crystal & space group & method & result \\
\hline
orthorhombic RbKSn4 & Imm2, No. 44 & r²SCAN & solar absorptance of a flat surface 54 %; plasmonic quality factor −ε1/ε2 at 555 nm 0.00; 555 nm reflectivity 45 %; visible light transmittance of a film 10 nm thick 27 %; absolute reflectance anisotropy between polarizations at 555 nm 23 points; intermediate principal plasma energy normalized to the largest 0.95 \\
orthorhombic YCuAl2 & Cmcm, No. 63 & r²SCAN & solar absorptance of a flat surface 42 %; plasmonic quality factor −ε1/ε2 at 300 nm 0.41; 300 nm reflectivity 53 %; visible light transmittance of a film 10 nm thick 18 %; absolute reflectance anisotropy between polarizations at 300 nm 14 points; intermediate principal plasma energy normalized to the largest 0.87 \\
BaSrSn6 & P-6m2 & r²SCAN & solar absorptance of a flat surface 37 %; plasmonic quality factor −ε1/ε2 at 633 nm 0.01; 633 nm reflectivity 64 %; visible light transmittance of a film 10 nm thick 19 % \\
trigonal Ir3Pt4Cu2 & P-3m1, No. 164 & r²SCAN+rVV10 & solar absorptance of a flat surface 21 %; plasmonic quality factor −ε1/ε2 at 633 nm 0.87; 633 nm reflectivity 75 %; visible light transmittance of a film 10 nm thick 16 %; absolute reflectance anisotropy between polarizations at 633 nm 0 points; avg. imaginary dielectric constant from band-to-band transitions (800–2500 nm) 76.7 \\
rhombohedral Ba2Zn3I & R-3m, No. 166 & r²SCAN+rVV10 & solar absorptance of a flat surface 49 %; plasmonic quality factor −ε1/ε2 at 633 nm 0.04; 633 nm reflectivity 52 % \\
tetragonal Zr2SiSb3 & P4/nmm, No. 129 & r²SCAN+rVV10 & solar absorptance of a flat surface 47 %; plasmonic quality factor −ε1/ε2 at 633 nm 0.00; 633 nm reflectivity 54 % \\
tetragonal YCoC & P42/mmc, No. 131 & r²SCAN+rVV10 & solar absorptance of a flat surface 53 %; plasmonic quality factor −ε1/ε2 at 633 nm 0.00; 633 nm reflectivity 50 %; visible light transmittance of a film 10 nm thick 29 %; absolute reflectance anisotropy between polarizations at 633 nm 12 points; avg. imaginary dielectric constant from band-to-band transitions (800–2500 nm) 18.2 \\
CaZnGa & P-6m2 & r²SCAN & solar absorptance of a flat surface 35 %; plasmonic quality factor −ε1/ε2 at 633 nm 0.43; 633 nm reflectivity 73 %; visible light transmittance of a film 10 nm thick 29 %; absolute reflectance anisotropy between polarizations at 633 nm 20 points; intermediate principal plasma energy normalized to the largest 0.57 \\
Na2BaMgP & P4/nmm & r²SCAN+rVV10 & solar absorptance of a flat surface 44 %; plasmonic quality factor −ε1/ε2 at 633 nm 1.36; 633 nm reflectivity 53 %; visible light transmittance of a film 10 nm thick 78 %; absolute reflectance anisotropy between polarizations at 633 nm 38 points \\
cubic RuPdAl2 & Fm-3m, No. 225 & r²SCAN & solar absorptance of a flat surface 45 %; plasmonic quality factor −ε1/ε2 at 633 nm 0.15; 633 nm reflectivity 52 %; visible light transmittance of a film 10 nm thick 35 %; absolute reflectance anisotropy between polarizations at 633 nm 0 points; intermediate principal plasma energy normalized to the largest 1 \\
tetragonal BaAl3Ge & I4mm, No. 107 & r²SCAN & solar absorptance of a flat surface 42 %; plasmonic quality factor −ε1/ε2 at 532 nm 0.00; 532 nm reflectivity 57 %; visible light transmittance of a film 10 nm thick 17 %; absolute reflectance anisotropy between polarizations at 532 nm 1 points \\
hexagonal BaPtP & P-6m2, No. 187 & r²SCAN+rVV10 & solar absorptance of a flat surface 48 %; plasmonic quality factor −ε1/ε2 at 633 nm 0.70; 633 nm reflectivity 57 % \\